DFT results

r2SCAN+rVV10 with HSE06 band edges predicts that praseodymium oxychloride (001) (P4/nmm)/Cu2CdGeTe4(001) (I-42m) (remark: 4f levels left out) has a VBM of PrOCl relative to Cu2CdGeTe4 of -3.21 eV and a CBM of PrOCl relative to Cu2CdGeTe4 of 2.16 eV.